rock-salt CdS in Fm-3m by HSE06 => computed least direct gap 2.77 eV; vs experiment: CdS (wurtzite, P63mc): band gap = 2.5 eV (bulk)
tungsten molybdenum oxide (WMoO6) in P21, monoclinic by r2SCAN+rVV10 => density 6.06 g/cm³, cohesive energy 6.14 eV/atom
KSbAs in C2/m, monoclinic by r2SCAN+rVV10 => density 4.03 g/cm³, energy above competing phases 8 meV/atom, cohesive energy 2.68 eV/atom
titanium copper phosphide (TiCu2P) in Cmcm, orthorhombic by r2SCAN => formation energy -0.63 eV per atom
2H-CdI2 in P-3m1 by r2SCAN => density 5.30 g/cm³, energy above competing phases -79 meV/atom, cohesive energy 1.92 eV/atom; vs experiment: density = 5.67 g/cm³ (α (C6)), cohesive energy = 126 kcal/mol (CdI2 type)
ScMg2Ga2Al5 in Cmmm by r2SCAN => share of sunlight that a flat surface absorbs 28 %, plasmonic quality −ε1/ε2 at 300 nm 1.90, reflectance at 300 nm 79 %, transmittance of daylight through a film 10 nm thick 9 %, contrast of the reflectance between polarisations at 300 nm 1 points, ratio of the second-greatest to the greatest of the three principal plasma energies 0.99
Ca(OCN)2 in C2/m, monoclinic by r2SCAN => electronic permittivity 2.63
cesium sodium telluride (Cs3NaTe2) in Cmcm, orthorhombic, temperature: 300 by self-consistent phonons (a learned potential corrected by PBEsol, on DFT's structure as the potential relaxed it when warm) => lowest static frequency in the superlattice at 300 K by SCPH in a potential corrected to PBEsol 11 cm⁻¹, static frequency of the softest mode that doubles the cell at 300 K by SCPH in a potential corrected to PBEsol 11 cm⁻¹, static frequency of the lowest optical mode at Γ at 300 K by SCPH in a potential corrected to PBEsol 26 cm⁻¹, anharmonicity σ at 300 K by SCPH in a potential corrected to PBEsol 0.35, volume at 300 K by SCPH in a potential corrected to PBEsol 49.55 Å³ per atom, vibrational free energy at 300 K by SCPH in a potential corrected to PBEsol -98.2 meV per atom
intermetallic Ca2Mg12Sn7 in P-6, hexagonal by r2SCAN => formation energy -0.34 eV per atom
CaZnSbH in P4/nmm, tetragonal by r2SCAN => formation energy -0.60 eV per atom
AgHg2AsI2 in I-42d by r2SCAN+D4 => holes' least distance to the next band, among the states near their edge 0.49 eV, hole mass in the lightest direction 0.56 mₑ, hole mass in the heaviest direction 1.25 mₑ, holes' distance to the next band at their edge 0.57 eV
intermetallic CaCu3Zn2 in Cmmm, orthorhombic by r2SCAN => volume 15.6 Å³ per atom
cadmium nickel oxide (CdNiO2) in Fd-3m, cubic by r2SCAN+U => density-of-states mass of the electrons 0.22 mₑ, electrons' least distance to the next band, among the states near their edge 1.95 eV, electron mass in the lightest direction 0.23 mₑ, electron mass in the heaviest direction 0.23 mₑ, electrons' distance to the next band at their edge 2.11 eV, density-of-states mass of the holes 4.96 mₑ
RbMgScF6 in F-43m by r2SCAN => magnetic moment 0.00 μB per atom
cubic perovskite SrTiO3 by r2SCAN with independent particles and HSE06's gap, where absorption reaches 1 per μm (remark: by direct transitions alone, 0.39 eV above the indirect gap) => photon energy at which absorption reaches 1 per μm 3.72 eV
TiNF in P21/c, monoclinic by optB86b-vdW => computed band gap 1.20 eV
LaPdSn in P63mc by r2SCAN => magnetic moment 0.00 μB per atom
silver strontium oxide (AgSrO2) in Cmcm, orthorhombic by r2SCAN+rVV10, for the best-conducting or the mean polarisation => photon energy at which transitions between bands give an ε2 of 1 for the best-conducting or the mean polarisation 3.03 eV, energy of the lowest plasmon for the best-conducting or the mean polarisation 2.69 eV
protactinium silicide (PaSi3) in Pm-3m, cubic by r2SCAN => formation energy -0.34 eV per atom
UN2 in Fm-3m by r2SCAN => formation energy -1.56 eV per atom
cesium potassium thorium phosphide (Cs3K2ThP3) in P-1, triclinic by r2SCAN+rVV10 => volume 38.2 Å³ per atom
K2LaO(AsO4) in Pna21, orthorhombic by r2SCAN => density 4.14 g/cm³, energy above competing phases 63 meV/atom, cohesive energy 4.86 eV/atom
KScBrCl2 in Cmcm, orthorhombic by r2SCAN+rVV10, from the optical spectrum => plasma energy of the free electrons 2.16 eV
SnBrF in Ama2, orthorhombic by G0W0 from r2SCAN (with r2SCAN's spin-orbit coupling added) => computed least direct gap by G0W0 with spin-orbit coupling 4.63 eV, computed excess of the least direct gap over the band gap by G0W0 with spin-orbit coupling 0.02 eV
zinc beryllium telluride (Zn2BeTe3) in Cc, monoclinic by HSE06 => computed band gap 2.82 eV
lithium iridium antimonide (LiIr2Sb) in Fm-3m, cubic by r2SCAN => magnetic moment 0.00 μB per atom
indium telluride (InTe) in P63/mmc, hexagonal by HSE06 => formation energy -0.46 eV per atom; vs experiment: InTe (I4/mcm): formation enthalpy = -17.2 kcal/mol (298 K)
sodium lithium fluoride (NaLi2F3) in P-62m, hexagonal by r2SCAN+rVV10 => volume 12.4 Å³ per atom
lithium zinc molybdenum oxide (Li3ZnMoO5) in P-1, triclinic by r2SCAN => magnetic moment 0.00 μB per atom
potassium barium tungsten oxide (K2BaW2O8) in R-3m, rhombohedral by r2SCAN => volume 17.3 Å³ per atom
kesterite Cu2ZnGeS4 in I-4 by r2SCAN => density 4.41 g/cm³, energy above competing phases -6 meV/atom, cohesive energy 3.69 eV/atom; vs experiment: Cu2ZnGeS4 (orthorhombic, Pmn21): density = 4.37 g/cm³ (experimental density)
sodium actinium oxide (NaAcO2) in R-3m, rhombohedral by HSE06 => computed band gap 4.27 eV